DFT results

Calculations on a Zn atom (with a share of the trapped electrons; neighbours O at 1.99, 1.99 and 2.17 Å; nearest metal Ga at 2.51 Å; 1.54 Å from the defect) at an O vacancy (charge 0; the missing O was bonded to 1 Ga and 2 Zn; nearest metals Zn at 1.5 Å, Ga at 1.6 Å, Zn at 1.8 Å, Zn at 3.4 Å and In at 3.6 Å) in amorphous indium gallium zinc oxide with an atomic ratio of In:Ga:Zn = 1:1:4 with DFT-r2SCAN (remark: not checked against measurements; a learned potential made the glass; with the core hole its sign may differ) yield an initial-state Zn 1s binding-energy shift (relative to its element's mean in the defect-free film) of 0.86 eV and an initial-state Zn 1s binding-energy shift (relative to the same atom without the defect) of 1.16 eV.

With RPBE//rev-vdW-DF2, we obtain for the reaction Ti(N(CH3)2)2Cl* + AlH3Cl* → TiH(N(CH3)2)2Cl* + AlH2Cl* on Al-terminated Al3Ti(110) an activation barrier from the separately adsorbed reactants of 0.49 eV.

Calculations on strontium interstitial in amorphous Si3N4 (charge 0, mean over cells' lowest sites) with DFT-r2SCAN (remark: a learned potential made the glass; the guest binds to a flaw of the glass in some cells) yield a Bader charge of Sr of 1.58 e and a net spin moment of 0 μB.

Calculations on the reaction O-H* + HfCp(NMe2)3 → O-Hf(C5H5)(NMe2)2* + HNMe2 (HfCp(NMe2)3 = (cyclopentadienyl)tris(dimethylamido)hafnium) at a full inhibitor layer of 2,2,6,6-tetramethyl-3,5-heptanedione (enol) (bound by Hthd + OH* → C11H19O2* + H2O; 1.7 per nm²) on amorphous HfO2 with 6.7 OH/nm² (1.19 nm² cell) with rev-vdW-DF2//r²SCAN+rVV10 (remark: not checked against measurements; from a constrained structure, not a true saddle; one patch of a glass that a learned potential made) yield a transition-state energy (relative to the separated reactants) of 3.89 eV, an activation barrier (from the adsorbed state) of 4.56 eV and a shift of the transition-state energy by the inhibitor (inhibited less uninhibited surface, each at its best site) of 5.29 eV.